Relaxed structures from a DFT study of a Ga vacancy near the interface of pseudomorphic Al0.25Ga0.75N on GaN(0001)

They can include metastable forms and reference structures, such as a clean host or a free molecule. Learned potentials proposed many of the starting structures, and made any amorphous part.

A periodic cell (Al20Ga139N160, charge +1), relaxed in r2SCAN:
319
Lattice="12.7344 0 0 0 11.0283 0 0 0 25.7721" pbc="T T T"
N 0.004 1.833 0.712
N 3.191 1.844 0.655
N 6.371 1.841 0.712
N 9.552 1.842 0.659
N 1.595 4.589 0.706
N 4.782 4.598 0.711
N 7.96 4.595 0.712
N 11.145 4.587 0.709
N 0.001 7.345 0.669
N 3.183 7.353 0.713
N 6.369 7.355 0.668
N 9.554 7.351 0.714
N 1.59 10.101 0.699
N 4.772 10.109 0.713
N 7.964 10.109 0.714
N 11.145 10.102 0.701
Ga 1.603 0.92 1.337
Ga 4.77 0.925 1.33
Ga 7.971 0.923 1.333
Ga 11.143 0.919 1.345
Ga 3.189 3.671 1.33
Ga 6.371 3.678 1.345
Ga 9.551 3.668 1.336
Ga 1.587 6.429 1.335
Ga 4.783 6.439 1.333
Ga 7.955 6.437 1.335
Ga 11.15 6.426 1.337
Ga -0.001 9.18 1.33
Ga 3.18 9.193 1.344
Ga 6.369 9.187 1.333
Ga 9.556 9.19 1.347
Ga 0.006 3.66 1.361
N 1.763 0.829 3.23
N 10.972 0.827 3.238
N 4.79 0.925 3.291
N 7.951 0.923 3.293
N 3.192 3.684 3.292
N 6.367 3.684 3.3
N 9.541 3.68 3.296
N 0.002 3.848 3.255
N 1.597 6.445 3.295
N 4.781 6.442 3.293
N 7.951 6.437 3.293
N 11.137 6.433 3.296
N 3.183 9.187 3.299
N 6.365 9.194 3.293
N 9.54 9.172 3.301
N 12.728 9.177 3.292
Ga 3.174 1.858 3.945
Ga 6.366 1.857 3.943
Ga 1.6 4.586 3.947
Ga 4.777 4.604 3.935
Ga 7.955 4.602 3.936
Ga 3.188 7.348 3.941
Ga 9.54 7.342 3.942
Ga 12.73 7.343 3.939
Ga 6.366 7.359 3.939
Ga 1.566 10.112 3.942
Ga 4.771 10.116 3.933
Ga 7.957 10.114 3.934
Ga 11.147 10.107 3.942
Ga 9.56 1.858 3.952
Ga 11.131 4.575 3.951
N 3.19 1.847 5.89
N 6.365 1.846 5.89
N 9.538 1.847 5.896
N 1.597 4.606 5.894
N 4.774 4.601 5.888
N 7.956 4.601 5.89
N 11.132 4.606 5.897
N 3.185 7.356 5.889
N 6.365 7.358 5.89
N 9.544 7.354 5.891
N 12.731 7.355 5.891
N 1.588 10.106 5.889
N 4.772 10.115 5.885
N 7.955 10.115 5.886
N 11.136 10.105 5.891
N 12.727 1.85 6.079
Ga 1.596 0.921 6.498
Ga 4.776 0.923 6.529
Ga 7.952 0.922 6.531
Ga 11.132 0.919 6.506
Ga 3.185 3.684 6.533
Ga 6.365 3.683 6.533
Ga 9.545 3.683 6.537
Ga 12.732 3.693 6.514
Ga 1.592 6.442 6.532
Ga 4.776 6.438 6.532
Ga 7.954 6.437 6.533
Ga 11.137 6.442 6.533
Ga 3.184 9.194 6.528
Ga 6.364 9.195 6.528
Ga 9.544 9.193 6.53
Ga 12.73 9.194 6.531
N 1.594 0.921 8.479
N 4.774 0.924 8.479
N 7.952 0.923 8.481
N 11.13 0.919 8.486
N 3.182 3.683 8.482
N 6.364 3.681 8.484
N 9.545 3.682 8.486
N 12.731 3.694 8.493
N 1.59 6.441 8.482
N 4.773 6.438 8.481
N 7.954 6.438 8.482
N 11.136 6.441 8.483
N 3.182 9.195 8.481
N 6.363 9.196 8.479
N 9.544 9.193 8.482
N 12.73 9.194 8.481
Ga 3.185 1.845 9.116
Ga 6.363 1.842 9.123
Ga 9.541 1.843 9.119
Ga 12.73 1.843 9.102
Ga 1.595 4.606 9.122
Ga 4.774 4.603 9.124
Ga 7.954 4.602 9.125
Ga 11.133 4.606 9.124
Ga 3.183 7.357 9.122
Ga 6.364 7.359 9.12
Ga 9.544 7.356 9.124
Ga 12.731 7.355 9.121
Ga 1.588 10.11 9.117
Ga 4.774 10.115 9.121
Ga 7.952 10.114 9.122
Ga 11.137 10.108 9.119
N 3.18 1.842 11.066
N 6.364 1.84 11.074
N 9.547 1.842 11.069
N 12.731 1.84 11.064
N 1.591 4.601 11.074
N 4.771 4.601 11.075
N 7.958 4.601 11.076
N 11.137 4.601 11.076
N 3.181 7.354 11.074
N 6.364 7.356 11.069
N 9.547 7.354 11.075
N 12.732 7.356 11.069
N 1.587 10.115 11.07
N 4.775 10.114 11.073
N 7.953 10.114 11.074
N 11.141 10.114 11.072
Ga 1.589 0.924 11.712
Ga 4.772 0.922 11.715
Ga 7.956 0.922 11.716
Ga 11.139 0.924 11.712
Ga 3.182 3.679 11.715
Ga 6.364 3.68 11.706
Ga 9.546 3.679 11.716
Ga 12.732 3.679 11.702
Ga 1.588 6.44 11.716
Ga 4.774 6.438 11.716
Ga 7.954 6.438 11.717
Ga 11.141 6.44 11.717
Ga 3.182 9.194 11.703
Ga 6.364 9.192 11.716
Ga 9.546 9.194 11.705
Ga 12.731 9.193 11.714
N 6.364 3.679 13.65
N 12.732 3.678 13.646
N 3.18 9.193 13.647
N 9.548 9.193 13.649
N 1.619 0.94 13.669
N 4.741 0.939 13.671
N 7.987 0.939 13.672
N 11.11 0.939 13.669
N 3.18 3.642 13.671
N 9.548 3.643 13.672
N 1.558 6.453 13.672
N 4.804 6.454 13.672
N 7.925 6.454 13.673
N 11.171 6.453 13.672
N 6.364 9.157 13.672
N 12.732 9.158 13.67
Al 3.181 1.84 14.276
Ga 6.365 1.841 14.291
Al 9.549 1.84 14.277
Ga 12.732 1.84 14.29
Ga 1.589 4.597 14.29
Ga 4.773 4.598 14.291
Ga 7.956 4.598 14.291
Ga 11.141 4.597 14.29
Ga 3.182 7.355 14.29
Al 6.365 7.355 14.278
Ga 9.548 7.355 14.291
Al 12.732 7.354 14.277
Ga 1.59 10.112 14.29
Ga 4.773 10.111 14.29
Ga 7.956 10.111 14.291
Ga 11.14 10.112 14.29
N 3.182 1.839 16.169
N 9.55 1.839 16.169
N 6.366 1.874 16.244
N 12.733 1.875 16.244
N 1.559 4.578 16.244
N 4.804 4.578 16.245
N 7.927 4.578 16.245
N 11.172 4.578 16.244
N 3.182 7.389 16.244
N 6.366 7.353 16.17
N 9.549 7.389 16.245
N 12.733 7.354 16.169
N 1.621 10.093 16.244
N 4.743 10.092 16.244
N 7.988 10.092 16.245
N 11.11 10.092 16.244
Ga 1.597 0.923 16.849
Ga 4.768 0.923 16.849
Ga 7.963 0.923 16.849
Ga 11.135 0.923 16.849
Ga 3.182 3.67 16.849
Al 6.365 3.677 16.845
Ga 9.549 3.67 16.849
Al 12.733 3.677 16.845
Ga 1.584 6.438 16.849
Ga 4.78 6.438 16.849
Ga 7.951 6.438 16.85
Ga 11.147 6.438 16.849
Al 3.182 9.191 16.845
Ga 6.365 9.184 16.85
Al 9.549 9.191 16.845
Ga 12.733 9.184 16.849
N -0.001 3.676 18.736
N 6.366 3.676 18.736
N 3.183 9.19 18.736
N 9.55 9.19 18.736
N 1.624 0.938 18.805
N 4.742 0.938 18.805
N 7.991 0.938 18.806
N 11.109 0.937 18.805
N 3.183 3.638 18.805
N 9.55 3.638 18.806
N 1.558 6.452 18.805
N 4.808 6.452 18.806
N 7.925 6.452 18.806
N 11.175 6.452 18.805
N -0.001 9.151 18.806
N 6.366 9.152 18.806
Ga -0.001 1.844 19.407
Al 3.183 1.838 19.407
Ga 6.367 1.844 19.409
Al 9.55 1.837 19.407
Ga 1.585 4.591 19.408
Ga 4.781 4.592 19.408
Ga 7.953 4.591 19.409
Ga 11.148 4.591 19.408
Al -0.001 7.351 19.407
Ga 3.183 7.358 19.408
Al 6.367 7.352 19.409
Ga 9.55 7.358 19.409
Ga 1.597 10.105 19.408
Ga 4.769 10.105 19.409
Ga 7.964 10.105 19.409
Ga 11.136 10.105 19.408
N 3.184 1.837 21.297
N 9.551 1.837 21.298
N 0 7.349 21.297
N 6.368 7.352 21.299
N 0 1.874 21.366
N 6.368 1.875 21.368
N 1.559 4.575 21.367
N 4.809 4.576 21.367
N 7.926 4.576 21.368
N 11.176 4.574 21.367
N 3.184 7.389 21.368
N 9.551 7.388 21.369
N 1.625 10.088 21.367
N 4.743 10.089 21.368
N 7.992 10.089 21.368
N 11.109 10.088 21.367
Ga 1.598 0.921 21.965
Ga 4.77 0.921 21.967
Ga 7.965 0.921 21.968
Ga 11.136 0.921 21.965
Al 0 3.674 21.967
Ga 3.185 3.668 21.965
Al 6.368 3.675 21.97
Ga 9.551 3.668 21.966
Ga 1.586 6.435 21.968
Ga 4.782 6.436 21.969
Ga 7.953 6.436 21.969
Ga 11.149 6.435 21.968
Ga 0 9.18 21.966
Al 3.184 9.189 21.969
Ga 6.367 9.182 21.97
Al 9.55 9.188 21.97
N 1.627 0.937 23.925
N 4.743 0.938 23.927
N 7.995 0.937 23.928
N 11.109 0.936 23.926
N 3.186 3.636 23.923
N 9.551 3.635 23.925
N 0.001 3.672 23.864
N 6.368 3.676 23.866
N 11.178 6.449 23.93
N 1.558 6.45 23.929
N 4.811 6.453 23.929
N 7.925 6.452 23.93
N 0 9.144 23.924
N 3.185 9.188 23.865
N 6.368 9.15 23.931
N 9.55 9.187 23.866
Ga 0.001 1.837 24.52
Al 3.186 1.839 24.528
Ga 6.369 1.842 24.526
Al 9.553 1.837 24.531
Ga 1.59 4.589 24.522
Ga 4.781 4.593 24.525
Ga 7.957 4.592 24.526
Ga 11.147 4.587 24.523
Al 0.001 7.348 24.537
Ga 3.184 7.355 24.527
Al 6.368 7.352 24.537
Ga 9.552 7.353 24.528
Ga 1.594 10.103 24.519
Ga 4.772 10.107 24.527
Ga 7.964 10.106 24.528
Ga 11.141 10.103 24.522

A periodic cell (Al20Ga139N160, charge +2, net moment 1 μB), relaxed in r2SCAN:
319
Lattice="12.7344 0 0 0 11.0283 0 0 0 25.7721" pbc="T T T"
N 3.165 1.835 0.674
N 6.357 1.837 0.709
N 9.526 1.839 0.662
N 12.727 1.835 0.727
N 1.578 4.581 0.722
N 4.773 4.591 0.71
N 7.955 4.588 0.71
N 11.148 4.582 0.72
N 6.363 7.348 0.664
N 9.547 7.346 0.71
N 12.729 7.348 0.671
N 3.177 7.351 0.712
N 1.584 10.114 0.719
N 4.765 10.106 0.712
N 7.951 10.102 0.706
N 11.13 10.087 0.716
Ga 11.126 0.914 1.083
Ga 4.754 0.92 1.328
Ga 7.936 0.908 1.312
Ga 3.18 3.668 1.33
Ga 6.359 3.675 1.334
Ga 9.55 3.682 1.318
Ga 1.586 6.425 1.33
Ga 4.774 6.433 1.325
Ga 7.945 6.431 1.319
Ga 11.146 6.427 1.328
Ga 0.011 9.175 1.321
Ga 3.176 9.187 1.341
Ga 6.351 9.178 1.323
Ga 9.526 9.174 1.326
Ga 1.583 0.924 1.386
Ga 12.733 3.658 1.4
N 1.649 0.894 3.308
N 4.781 0.922 3.291
N 7.96 0.908 3.279
N 0.008 3.731 3.322
N 3.197 3.682 3.294
N 6.375 3.676 3.294
N 9.567 3.652 3.286
N 1.594 6.443 3.293
N 4.781 6.433 3.287
N 7.957 6.427 3.285
N 11.137 6.437 3.293
N 3.18 9.184 3.3
N 6.362 9.184 3.287
N 9.533 9.19 3.288
N 12.722 9.206 3.289
Ga 3.172 1.849 3.914
Ga 6.35 1.846 3.918
Ga 9.476 1.861 3.934
Ga 1.6 4.584 3.912
Ga 4.78 4.6 3.921
Ga 7.954 4.596 3.923
Ga 11.162 4.584 3.917
Ga 0.003 7.336 3.923
Ga 6.363 7.349 3.924
Ga 9.544 7.33 3.92
Ga 3.19 7.35 3.916
Ga 11.125 10.019 3.933
Ga 1.594 10.129 3.915
Ga 4.768 10.112 3.916
Ga 7.937 10.1 3.924
N 12.636 1.792 4.395
N 0.046 1.874 5.59
N 6.378 1.847 5.874
N 9.559 1.844 5.864
N 3.204 1.855 5.882
N 1.617 4.607 5.881
N 4.786 4.598 5.881
N 7.971 4.594 5.877
N 11.138 4.602 5.882
N 0.003 7.357 5.881
N 3.196 7.352 5.878
N 6.373 7.353 5.88
N 9.55 7.353 5.875
N 1.593 10.101 5.881
N 4.78 10.115 5.878
N 7.96 10.113 5.878
N 11.148 10.109 5.864
Ga 4.805 0.918 6.524
Ga 7.93 0.909 6.529
Ga 3.207 3.69 6.535
Ga 6.373 3.684 6.527
Ga 9.55 3.697 6.536
Ga 4.786 6.432 6.525
Ga 7.954 6.432 6.526
Ga 1.612 6.46 6.525
Ga 11.137 6.459 6.527
Ga 0.018 9.181 6.535
Ga 3.21 9.173 6.524
Ga 6.363 9.185 6.524
Ga 9.521 9.169 6.53
Ga 1.762 0.836 6.554
Ga 10.992 0.83 6.571
Ga 0.016 3.863 6.555
N 1.59 0.926 8.452
N 4.781 0.922 8.471
N 7.968 0.922 8.469
N 11.155 0.924 8.456
N 0.005 3.671 8.455
N 3.191 3.681 8.478
N 6.373 3.678 8.476
N 9.555 3.676 8.473
N 1.595 6.436 8.472
N 4.78 6.437 8.474
N 7.964 6.435 8.472
N 11.146 6.434 8.472
N 0.001 9.192 8.472
N 3.186 9.195 8.473
N 6.372 9.194 8.471
N 9.558 9.195 8.471
Ga 0.01 1.842 9.12
Ga 6.371 1.843 9.126
Ga 3.202 1.851 9.126
Ga 9.541 1.851 9.133
Ga 1.613 4.604 9.129
Ga 4.785 4.603 9.126
Ga 7.958 4.602 9.127
Ga 11.135 4.602 9.129
Ga 0.004 7.349 9.125
Ga 9.551 7.35 9.126
Ga 3.192 7.353 9.125
Ga 6.371 7.355 9.121
Ga 1.595 10.1 9.128
Ga 4.783 10.111 9.124
Ga 7.957 10.11 9.126
Ga 11.15 10.095 9.135
N 0.003 1.837 11.054
N 3.184 1.838 11.061
N 6.372 1.836 11.069
N 9.557 1.838 11.063
N 1.595 4.597 11.067
N 4.777 4.598 11.071
N 7.966 4.597 11.07
N 11.145 4.596 11.066
N 0.002 7.355 11.064
N 3.185 7.351 11.069
N 6.371 7.354 11.064
N 9.555 7.352 11.069
N 1.591 10.115 11.065
N 4.78 10.112 11.069
N 7.96 10.112 11.068
N 11.148 10.115 11.068
Ga 1.597 0.921 11.72
Ga 4.778 0.919 11.72
Ga 7.962 0.919 11.722
Ga 11.145 0.922 11.723
Ga 0.003 3.678 11.71
Ga 3.188 3.676 11.72
Ga 6.37 3.678 11.71
Ga 9.553 3.677 11.723
Ga 1.593 6.437 11.721
Ga 4.78 6.436 11.72
Ga 7.959 6.436 11.721
Ga 11.147 6.437 11.721
Ga 0.003 9.189 11.722
Ga 3.188 9.191 11.708
Ga 6.369 9.189 11.72
Ga 9.551 9.191 11.711
N 0 3.675 13.645
N 6.368 3.676 13.648
N 3.183 9.191 13.646
N 9.552 9.191 13.647
N 1.622 0.938 13.668
N 4.745 0.938 13.669
N 7.992 0.938 13.67
N 11.114 0.938 13.669
N 3.184 3.64 13.669
N 9.553 3.64 13.67
N 1.561 6.451 13.67
N 4.807 6.452 13.67
N 7.929 6.451 13.671
N 11.175 6.45 13.67
N 0 9.155 13.67
N 6.368 9.155 13.67
Ga 0.001 1.839 14.298
Al 3.184 1.839 14.281
Ga 6.368 1.839 14.295
Al 9.552 1.838 14.283
Ga 1.592 4.595 14.295
Ga 4.777 4.596 14.294
Ga 7.959 4.595 14.296
Ga 11.144 4.595 14.296
Al 0.001 7.352 14.282
Ga 3.185 7.353 14.294
Al 6.368 7.353 14.281
Ga 9.551 7.353 14.296
Ga 1.593 10.109 14.296
Ga 4.776 10.109 14.294
Ga 7.96 10.109 14.296
Ga 11.143 10.109 14.297
N 3.182 1.837 16.17
N 9.551 1.837 16.172
N -0.001 1.873 16.247
N 6.367 1.873 16.246
N 1.559 4.576 16.245
N 4.805 4.577 16.245
N 7.928 4.576 16.246
N 11.173 4.576 16.246
N -0.001 7.352 16.171
N 3.182 7.387 16.245
N 6.366 7.352 16.171
N 9.55 7.388 16.246
N 1.621 10.091 16.246
N 4.743 10.091 16.245
N 7.989 10.091 16.247
N 11.111 10.091 16.247
Al 6.365 3.675 16.848
Al 3.182 9.189 16.848
Al 9.55 9.19 16.85
Ga 1.597 0.922 16.854
Ga 4.768 0.922 16.852
Ga 7.964 0.922 16.854
Ga 11.135 0.922 16.856
Al -0.001 3.675 16.85
Ga 3.182 3.668 16.852
Ga 9.55 3.668 16.854
Ga 1.585 6.436 16.853
Ga 4.78 6.436 16.852
Ga 7.951 6.436 16.852
Ga 11.148 6.436 16.853
Ga -0.001 9.182 16.854
Ga 6.365 9.182 16.852
N 6.364 3.675 18.738
N 12.732 3.674 18.741
N 3.18 9.188 18.739
N 9.549 9.189 18.742
N 1.621 0.937 18.81
N 4.739 0.936 18.807
N 7.989 0.937 18.811
N 11.107 0.936 18.813
N 3.18 3.636 18.807
N 9.548 3.636 18.81
N 1.556 6.45 18.808
N 4.805 6.451 18.808
N 7.923 6.45 18.808
N 11.173 6.45 18.809
N 6.363 9.151 18.808
N 12.731 9.15 18.811
Al 3.181 1.837 19.41
Ga 6.362 1.843 19.409
Al 9.548 1.836 19.412
Ga 12.732 1.843 19.413
Ga 1.584 4.59 19.411
Ga 4.777 4.59 19.41
Ga 7.949 4.59 19.409
Ga 11.146 4.59 19.41
Al 12.732 7.349 19.41
Ga 3.18 7.357 19.411
Al 6.363 7.35 19.409
Ga 9.548 7.355 19.41
Ga 1.595 10.104 19.41
Ga 4.766 10.104 19.41
Ga 7.96 10.104 19.409
Ga 11.134 10.104 19.413
N 3.179 1.836 21.301
N 9.547 1.835 21.308
N 6.362 7.349 21.3
N 12.731 7.348 21.303
N 6.36 1.873 21.37
N 12.729 1.873 21.377
N 1.555 4.573 21.371
N 4.802 4.573 21.371
N 7.921 4.573 21.37
N 11.172 4.574 21.372
N 3.178 7.388 21.371
N 9.547 7.385 21.371
N 1.621 10.088 21.372
N 4.736 10.088 21.371
N 7.986 10.087 21.37
N 11.106 10.088 21.379
Ga 1.597 0.919 21.966
Ga 4.762 0.92 21.968
Ga 7.954 0.918 21.961
Ga 11.133 0.921 21.967
Ga 3.179 3.666 21.971
Al 6.361 3.674 21.968
Ga 9.546 3.672 21.964
Al 12.732 3.676 21.968
Ga 1.583 6.432 21.971
Ga 4.776 6.434 21.967
Ga 7.946 6.434 21.965
Ga 11.146 6.434 21.969
Ga 0.001 9.177 21.965
Al 3.179 9.187 21.971
Ga 6.359 9.179 21.965
Al 9.542 9.184 21.964
N 1.622 0.936 23.931
N 4.73 0.936 23.932
N 7.98 0.934 23.927
N 3.176 3.632 23.933
N 9.546 3.638 23.93
N 6.361 3.673 23.866
N 12.731 3.675 23.868
N 1.552 6.447 23.934
N 7.917 6.45 23.929
N 11.174 6.447 23.934
N 4.803 6.45 23.929
N -0.001 9.143 23.933
N 6.358 9.146 23.928
N 3.175 9.188 23.869
N 9.54 9.182 23.866
N 11.102 0.935 23.953
Ga 0.014 1.849 24.505
Al 3.176 1.836 24.543
Ga 6.352 1.841 24.519
Al 9.527 1.844 24.5
Ga 1.585 4.589 24.535
Ga 4.771 4.591 24.523
Ga 7.946 4.592 24.519
Ga 11.147 4.589 24.53
Al 6.359 7.348 24.531
Ga 9.544 7.344 24.52
Al 12.733 7.343 24.536
Ga 3.178 7.353 24.525
Ga 1.594 10.107 24.532
Ga 4.763 10.104 24.524
Ga 7.949 10.101 24.515
Ga 11.133 10.082 24.487

A periodic cell (Al20Ga139N160, charge +2, net moment 1 μB), relaxed in r2SCAN:
319
Lattice="12.7344 0 0 0 11.0283 0 0 0 25.7721" pbc="T T T"
N 9.543 1.883 0.565
N 3.176 1.835 0.671
N 6.398 1.81 0.748
N 12.684 1.804 0.747
N 1.584 4.579 0.71
N 4.78 4.585 0.717
N 7.951 4.588 0.704
N 11.146 4.583 0.698
N 3.178 7.349 0.712
N 9.549 7.314 0.69
N 12.732 7.348 0.666
N 6.364 7.351 0.664
N 1.583 10.104 0.708
N 4.767 10.104 0.715
N 7.969 10.074 0.675
N 11.121 10.08 0.681
Ga 8.042 0.892 1.24
Ga 4.765 0.916 1.321
Ga 11.044 0.899 1.263
Ga 12.727 3.644 1.337
Ga 3.18 3.666 1.332
Ga 6.373 3.664 1.325
Ga 9.551 3.676 1.302
Ga 1.582 6.427 1.332
Ga 4.778 6.437 1.324
Ga 7.947 6.427 1.323
Ga 11.153 6.42 1.324
Ga 9.548 9.138 1.329
Ga 3.171 9.19 1.349
Ga 6.369 9.187 1.317
Ga 12.723 9.187 1.32
Ga 1.571 0.918 1.36
N 8.653 0.671 3.114
N 10.337 0.655 3.105
N 0.011 3.845 3.25
N 1.686 0.87 3.261
N 4.791 0.921 3.29
N 3.2 3.689 3.297
N 6.375 3.688 3.295
N 9.549 3.754 3.28
N 7.929 6.419 3.286
N 11.165 6.423 3.286
N 1.593 6.456 3.293
N 4.782 6.46 3.288
N 9.544 9.018 3.279
N 3.178 9.202 3.304
N 6.386 9.225 3.285
N 12.695 9.228 3.286
Ga 3.123 1.86 3.944
Ga 1.618 4.609 3.945
Ga 4.758 4.644 3.935
Ga 7.945 4.625 3.949
Ga 9.547 7.259 3.943
Ga 3.181 7.371 3.931
Ga 6.37 7.374 3.93
Ga 12.732 7.373 3.927
Ga 8.039 10.013 3.92
Ga 11.048 10.032 3.92
Ga 1.559 10.136 3.94
Ga 4.774 10.108 3.936
Ga 6.128 1.988 4.037
Ga 11.156 4.618 3.959
Ga 9.593 2.07 4.095
N 6.378 1.847 5.9
N 3.203 1.85 5.892
N 1.607 4.612 5.892
N 4.787 4.603 5.888
N 7.964 4.604 5.9
N 11.142 4.61 5.902
N 9.551 7.341 5.897
N 0.001 7.366 5.883
N 3.191 7.358 5.886
N 6.372 7.364 5.884
N 1.594 10.109 5.89
N 4.78 10.116 5.887
N 7.969 10.117 5.869
N 11.129 10.115 5.866
N 9.553 1.884 5.963
N 0.007 1.848 6.074
Ga 1.616 0.914 6.514
Ga 4.764 0.907 6.55
Ga 7.969 0.909 6.535
Ga 11.142 0.905 6.529
Ga 0.012 3.708 6.521
Ga 3.19 3.687 6.537
Ga 4.779 6.447 6.53
Ga 7.956 6.447 6.543
Ga 11.153 6.449 6.541
Ga 1.597 6.45 6.527
Ga -0.001 9.203 6.521
Ga 3.184 9.192 6.527
Ga 6.372 9.199 6.525
Ga 9.552 9.181 6.533
Ga 6.376 3.709 6.56
Ga 9.558 3.728 6.593
N 1.604 0.922 8.481
N 4.782 0.925 8.486
N 7.959 0.924 8.476
N 11.14 0.919 8.485
N 0.003 3.692 8.488
N 3.189 3.684 8.484
N 6.371 3.682 8.496
N 9.553 3.694 8.519
N 1.595 6.443 8.479
N 4.779 6.44 8.48
N 7.958 6.439 8.489
N 11.146 6.442 8.488
N 3.188 9.196 8.48
N 6.372 9.199 8.475
N 9.551 9.194 8.481
N 12.733 9.199 8.474
Ga 0.006 1.843 9.111
Ga 3.186 1.846 9.125
Ga 6.371 1.841 9.133
Ga 9.552 1.844 9.127
Ga 1.598 4.607 9.124
Ga 4.774 4.606 9.131
Ga 7.958 4.61 9.148
Ga 11.152 4.61 9.141
Ga 0.004 7.363 9.122
Ga 3.186 7.358 9.123
Ga 6.367 7.362 9.125
Ga 9.552 7.356 9.129
Ga 1.593 10.114 9.12
Ga 4.778 10.112 9.125
Ga 7.96 10.113 9.127
Ga 11.145 10.111 9.127
N 0.003 1.84 11.067
N 3.187 1.843 11.071
N 6.37 1.839 11.078
N 9.552 1.842 11.072
N 1.598 4.602 11.075
N 4.776 4.602 11.078
N 7.961 4.603 11.089
N 11.145 4.602 11.086
N 0.003 7.358 11.069
N 3.186 7.354 11.073
N 6.369 7.358 11.071
N 9.552 7.354 11.078
N 1.592 10.114 11.071
N 4.78 10.115 11.074
N 7.959 10.115 11.074
N 11.146 10.114 11.075
Ga 1.596 0.923 11.716
Ga 4.777 0.923 11.721
Ga 7.964 0.923 11.723
Ga 11.147 0.924 11.717
Ga 0.007 3.678 11.709
Ga 3.187 3.679 11.721
Ga 6.368 3.679 11.715
Ga 9.555 3.678 11.723
Ga 1.594 6.439 11.719
Ga 4.779 6.439 11.721
Ga 7.959 6.441 11.726
Ga 11.149 6.441 11.723
Ga 0.004 9.193 11.719
Ga 3.186 9.194 11.707
Ga 6.37 9.193 11.721
Ga 9.554 9.194 11.71
N 0.002 3.677 13.65
N 3.184 9.192 13.648
N 1.623 0.939 13.67
N 4.745 0.938 13.673
N 7.99 0.939 13.675
N 11.113 0.939 13.671
N 3.184 3.642 13.673
N 9.551 3.642 13.676
N 6.366 3.677 13.654
N 1.562 6.453 13.673
N 4.806 6.453 13.674
N 7.928 6.454 13.677
N 11.174 6.454 13.675
N 0.001 9.157 13.672
N 6.367 9.157 13.674
N 9.551 9.193 13.651
Ga 0 1.839 14.293
Al 3.183 1.839 14.28
Ga 6.366 1.839 14.296
Al 9.551 1.839 14.281
Ga 1.592 4.597 14.294
Ga 4.774 4.597 14.296
Ga 7.958 4.597 14.295
Ga 11.144 4.596 14.293
Al 0.001 7.354 14.281
Ga 3.183 7.354 14.294
Al 6.366 7.354 14.282
Ga 9.55 7.354 14.295
Ga 1.592 10.111 14.293
Ga 4.774 10.111 14.294
Ga 7.958 10.11 14.295
Ga 11.143 10.111 14.293
N 3.183 1.838 16.171
N 9.551 1.837 16.171
N 0.001 1.872 16.244
N 6.366 1.872 16.246
N 1.562 4.577 16.245
N 4.804 4.577 16.247
N 7.927 4.576 16.246
N 11.174 4.576 16.245
N 0.001 7.351 16.171
N 3.183 7.387 16.245
N 6.365 7.352 16.172
N 9.55 7.386 16.245
N 1.623 10.091 16.244
N 4.743 10.091 16.245
N 7.989 10.09 16.246
N 11.112 10.09 16.244
Ga 11.137 0.921 16.85
Al 0.002 3.674 16.845
Al 6.366 3.675 16.846
Ga 7.952 6.436 16.85
Ga 11.15 6.435 16.849
Ga 0.002 9.182 16.849
Al 3.183 9.189 16.848
Al 9.551 9.188 16.845
Ga 1.599 0.921 16.851
Ga 4.768 0.921 16.852
Ga 7.965 0.921 16.851
Ga 3.184 3.667 16.854
Ga 9.551 3.668 16.85
Ga 1.587 6.435 16.852
Ga 4.78 6.435 16.852
Ga 6.366 9.182 16.851
N 0 3.672 18.735
N 6.362 3.672 18.736
N 3.181 9.187 18.738
N 9.548 9.186 18.734
N 1.624 0.935 18.806
N 4.739 0.935 18.807
N 7.988 0.935 18.805
N 11.108 0.935 18.804
N 3.181 3.634 18.809
N 9.548 3.636 18.805
N 1.558 6.448 18.806
N 4.804 6.448 18.807
N 7.922 6.449 18.803
N 11.175 6.449 18.802
N 0 9.149 18.804
N 6.362 9.149 18.805
Ga -0.001 1.841 19.407
Al 3.18 1.834 19.412
Ga 6.362 1.841 19.408
Al 9.548 1.834 19.404
Ga 1.584 4.588 19.412
Ga 4.777 4.588 19.412
Ga 7.947 4.589 19.404
Ga 11.149 4.588 19.404
Al -0.001 7.348 19.405
Al 6.363 7.348 19.406
Ga 3.18 7.355 19.411
Ga 9.548 7.352 19.403
Ga 1.595 10.103 19.41
Ga 4.765 10.104 19.411
Ga 7.96 10.101 19.404
Ga 11.135 10.101 19.403
N 3.18 1.831 21.304
N 9.548 1.832 21.294
N 0 7.346 21.294
N 6.361 7.345 21.295
N 0 1.869 21.363
N 6.361 1.87 21.366
N 1.556 4.569 21.37
N 4.805 4.57 21.371
N 7.917 4.571 21.361
N 11.179 4.571 21.36
N 3.181 7.385 21.37
N 9.548 7.378 21.359
N 1.622 10.087 21.369
N 4.737 10.087 21.369
N 7.987 10.081 21.36
N 11.108 10.081 21.359
Ga 9.549 3.672 21.946
Ga 1.594 0.918 21.974
Ga 4.766 0.918 21.974
Ga 7.959 0.913 21.953
Ga 11.138 0.913 21.953
Al -0.001 3.666 21.971
Ga 3.181 3.663 21.972
Al 6.363 3.667 21.971
Ga 1.584 6.43 21.97
Ga 4.778 6.43 21.97
Ga 7.948 6.43 21.961
Ga 11.15 6.43 21.961
Ga 0 9.175 21.963
Al 3.18 9.185 21.971
Ga 6.361 9.175 21.962
Al 9.549 9.178 21.954
N 9.547 9.169 23.844
N 1.616 0.935 23.937
N 4.738 0.934 23.94
N 7.986 0.924 23.911
N 11.104 0.924 23.909
N 3.18 3.629 23.93
N 9.546 3.648 23.896
N 6.363 3.661 23.872
N 12.731 3.658 23.87
N 1.554 6.443 23.929
N 4.804 6.444 23.93
N 7.915 6.445 23.919
N 11.179 6.444 23.919
N -0.001 9.14 23.919
N 6.356 9.14 23.919
N 3.178 9.184 23.867
Al 3.175 1.832 24.542
Ga 6.371 1.826 24.529
Al 9.546 1.848 24.467
Ga 12.717 1.824 24.534
Ga 1.584 4.584 24.526
Ga 4.773 4.585 24.527
Ga 7.952 4.588 24.514
Ga 11.144 4.586 24.513
Ga 3.177 7.35 24.527
Al 6.361 7.345 24.531
Ga 9.548 7.337 24.511
Al 12.732 7.345 24.534
Ga 1.588 10.1 24.528
Ga 4.765 10.098 24.527
Ga 7.961 10.083 24.496
Ga 11.131 10.087 24.501
